DFT results

- MgO (Fm-3m), As on Mg's site, charge +3, no free-carrier scattering, 1e20 defects/cm³: r2SCAN + T-matrix and Boltzmann transport (remark: this method missed its lab check on dopants that give free carriers; the defect's scattering is probably a little low) average phonon-defect relaxation rate 1/τ at 2 THz, force-constant change only 0.64 ns⁻¹, average phonon-defect relaxation rate 1/τ at 3 THz, force-constant change only 2.7 ns⁻¹, average phonon-defect relaxation rate 1/τ at 4 THz, force-constant change only 7.3 ns⁻¹, average phonon-defect relaxation rate 1/τ at 6 THz, force-constant change only 90 ns⁻¹, average phonon-defect relaxation rate 1/τ at 8 THz, force-constant change only 130 ns⁻¹, average phonon-defect relaxation rate 1/τ at 12 THz, force-constant change only 190 ns⁻¹
- dissociative attachment process e + CF3CF2CHF2 → F⁻ + CF3CF2CHF in the gas phase, parent molecule: 1,1,1,2,2,3,3-heptafluoropropane: r2SCAN-D4//ωB97X-D3(BJ) (remark: not checked against measurements) thermochemical threshold at 0 K 1.53 eV
- dissociative electron attachment to gas-phase GeH3 yielding GeH2⁻ + H: PBE0-D3(BJ)//ωB97X-D3(BJ) (remark: not checked against measurements) thermochemical threshold at 0 K 1.29 eV
- reaction H2* → 2 H* on Mo/N-terminated β-Mo2N(001): optB88-vdW//rev-vdW-DF2 (remark: the same calculation in rev-vdW-DF2 missed its lab check) intrinsic activation energy of the surface step, from the adsorbed reactant 0.19 eV, ETS relative to the gas-phase reactant -0.36 eV
- amorphous InGaZnO4, O atom (bonded to 2 In and 2 Ga; 2.99 Å from the defect) at an O vacancy holding two H (charge +2; as one H on metal and a hydroxyl; the missing O was bonded to 3 In and 1 Zn; nearest metals In at 2.0 Å, In at 2.3 Å, In at 2.4 Å, Zn at 2.4 Å and Zn at 3.0 Å): LAK on r2SCAN geometries (remark: such values missed their lab check; a learned potential made the glass; the sign means little, as η is near 1) ¹⁷O quadrupolar coupling constant C_Q 1.85 MHz
- cleavage of the AsClBr–Cl bond in gas-phase AsCl2Br: ωB97M-V//ωB97X-D3(BJ) (remark: not checked against measurements) bond dissociation energy D_0 3.12 eV
- otherwise uncovered silicon (001) surface with 2×1 periodicity, reaction SiH2* → Si* + H2(g) (elimination from an adsorbed fragment; the group's H leaves with one of its own H atoms) bridging the two atoms of one dimer (Si and Si), periodic surface cell, 2.36 nm²: RPBE//r2SCAN+rVV10 (remark: not checked against measurements; a higher saddle may lie on the way) Ea 1.53 eV, Eb,rev referenced to the adsorbed products 0.19 eV, overall kinetic barrier for reaction and desorption (largest cumulative climb between any state and a later one) 1.59 eV
- t-HfO2, Nb on the Hf site (NbHf): DD-RSH-CAM (remark: less sure for a partly filled d or f shell; this method missed its lab check) trap level Et − Ev (+1/0) 4.60 eV, trap depth Ec − Et (+1/0) 2.72 eV, trap level Et − Ev (0/-1) 5.06 eV, trap depth Ec − Et (0/-1) 2.25 eV